r2SCAN gives monoclinic Ta5Mo (C2/m) a wavenumber of the lowest-lying optical phonon at the Brillouin zone centre (negative if imaginary) of 106.6 cm^-1.
r2SCAN gives monoclinic PbTi4O9 (C2) an electron effective mass m* of 4.05 m_e.
AM05 gives tetragonal Mg4Co (I4/m) (remark: doubtful: it includes the strain energy of another functional's geometry) a ΔE_f of 0.08 eV/atom.
HSE06 gives orthorhombic Sc2CuRh3Si4 (C222) a calculated E_gap of 0.00 eV.
PET-OMat-S (machine-learned potential) gives Cd3Hg3S2Se4 (P3m1) a B_0 of 45 GPa.
optB86b-vdW predicts that orthorhombic La2Ni2AsP (Amm2) has a calculated E_gap of 0.00 eV.
vdW-DF-cx gives monoclinic CsKAgSb (P21/m) (under biaxial strain of -3.6% in the (001) plane, other dimensions fixed) a calculated E_gap of 1.07 eV.
HSE06 gives tetragonal FePt2Ni (P4/mmm) ((001) in-plane biaxial strain of +0.5%) a net magnetization of 1.42 μ_B/atom.
HSE06 gives Cu2CdSnSSe3 (Cm) (+1% uniaxial strain along [010]) a calculated direct gap E_g,dir of 0.797 eV, a strain-induced change in total energy of 0.510 meV/atom and a uniaxial stress (+ tensile, − compressive) of 0.693 GPa.
r²SCAN+D4 predicts that BaLuO6Br (P312) (remark: without LO-TO splitting) has a highest Γ-point phonon frequency of 637 cm^-1.
r²SCAN+rVV10 predicts that tetragonal AgV2Ga4 (I4/mmm) has a near-Fermi-level density of states (DOS, window half-width ≈ 0.2 eV) of 0.489 states/eV per atom.
PBEsol gives rhombohedral Lu2PdZnO6 (R-3) a static dielectric constant κ of 16.4.
rSCAN predicts that trigonal AuAl3P4 (P3m1) (remark: doubtful: it includes the strain energy of another functional's geometry) has a ΔE_f of -0.45 eV/atom.
GFN1-xTB (tight binding) predicts that Al6P5As (C222) (+1.6% uniaxial strain along [010]) has a strain-induced change in total energy of 1.127 meV/atom and a uniaxial stress (+ tensile, − compressive) of 1.068 GPa.
r²SCAN+rVV10 predicts that rhombohedral ordered GaTe0.5S0.5 (R3m) (under 4 GPa) has a calculated direct gap E_g,dir of 0.749 eV.
PET-MAD-S 1.6 (machine-learned potential) predicts that hexagonal In3PAs2 (P63mc) (remark: without LO-TO splitting) has a highest Γ-point phonon frequency of 316 cm^-1.
HSE06 gives orthorhombic SnSeS (I212121) (remark: doubtful: it includes the strain energy of another functional's geometry) a mixing enthalpy with respect to I-42d SnSe2 and I-42d SnS2 of 2.235 meV/atom.
r2SCAN predicts that monoclinic Nb2Mo2CN3 (P2/m) has an atomic volume of 10.4 Å³/atom.
r2SCAN gives Ge7C (Pmm2) a near-Fermi-level density of states (DOS, window half-width ≈ 0.2 eV) of 0.048 states/eV per atom.
HSE06 gives monoclinic KNa2TlBrCl3 (Pm) a calculated E_gap of 4.50 eV.
MACE-MPA-0 (machine-learned potential) predicts that tetragonal La3RuZn2 (P4/mmm) has a ΔE_f of -0.27 eV/atom.
HSE06 gives rhombohedral Ti2AlC (R-3m) a near-Fermi-level density of states (DOS, window half-width ≈ 0.2 eV) of 0.245 states/eV per atom and a mean Fermi velocity ⟨v_F⟩ of 5.626 10⁵ m/s.
PET-OMAD-S (machine-learned potential) gives tetragonal TiRuNiAl (P4mm) an elastic constant C44 of 80.36 GPa, a Poisson's ratio from the Hill-averaged bulk and shear moduli of 0.284, a longitudinal wave speed c_L in a polycrystal of 6.398 km/s, a transverse sound velocity v_t of the polycrystalline aggregate of 3.516 km/s and an elastic Debye temperature θ_D of 494.9 K.
r²SCAN+SOC predicts that Mg2TiCd (P4/mmm) (remark: not the ground state) has a near-Fermi-level density of states (DOS, window half-width ≈ 0.2 eV) of 0.487 states/eV per atom, a maximum site-projected spin moment of 1.287 μB and a max. abs. orbital moment on a single atom of 0.032 μB.
HSE06 predicts that Hf2MnPd (Fm-3m) (remark: without LO-TO splitting) has a highest Γ-point phonon frequency of 193 cm^-1.
HSE06 predicts that trigonal Nb2TiSiC4 (P3m1) has a wavenumber of the lowest-lying optical phonon at the Brillouin zone centre (negative if imaginary) of 87.92 cm^-1.
PBEsol gives monoclinic ordered Hg0.5Zn0.5Se (Cm) (under 4 GPa) an atomic volume of 23.9 Å³/atom.
LDA predicts that tetragonal MgRh2NiC (P4/mmm) ((110) in-plane biaxial strain of -1.6%) has a calculated E_gap of 0.00 eV.
Measurements on KAlO2 (cubic, Fd-3m) find a refractive index of 1.603 (single crystal, at 589 nm). PBEsol gives monoclinic KAlO2 (C2) a wavenumber of the lowest-lying optical phonon at the Brillouin zone centre (negative if imaginary) of 55.70 cm^-1, a mean clamped-ion dielectric constant of 2.279 and a static refractive index n(0) averaged over directions of 1.510.
r2SCAN predicts that monoclinic Li2Al2SeS3 (C2) has a wavenumber of the lowest-lying optical phonon at the Brillouin zone centre (negative if imaginary) of 109.9 cm^-1.
BEEF-vdW gives rhombohedral In3Al2AsSb4 (R3m) a ΔE_f of -0.14 eV/atom.
r2SCAN predicts that tetragonal Hg4Cu (I4/mmm) has a near-Fermi-level density of states (DOS, window half-width ≈ 0.2 eV) of 0.331 states/eV per atom.